α-cristobalite SiO$_{2}$(101) slab bearing 4.9 single silanols (≡Si-OH) per square nanometer of surface, band of the bend of OH bonded to Si (mixed with the Si-O stretch of OH bonded to Si; motion of the slab's own bonds; 3 modes per cell) at the reacting site after the step Ga-O-H* + HfCl4 → Ga-O-HfCl3* + HCl (earlier: GaMe3 binds at O-H and loses Me as CH4, then H2O replaces the grafted group's Me with OH, releasing CH4 (twice)), 1.6 nm² cell
functional: PBEsol
remark: not checked against measurements; another conformer than in r2SCAN+rVV10; the product may have lower forms; rough, from few k-points
in-plane IR intensity per cell (x + y): 800 km/mol

clean Si(100)-p(2×2) with buckled dimers, band of the C-C stretch of CH3 bonded to C (mixed with the N-C stretch of CH2 bonded to C and N; the 3rd highest in wavenumber of 3 such; 2 modes per cell) at the reacting site after the step Hf(NEtMe)4 → Hf(NEtMe)3* + NEtMe*, 1.2 nm² cell
functional: PBEsol
remark: not checked against measurements; the product may have lower forms; rough, from few k-points
in-plane IR intensity per cell (x + y): 74 km/mol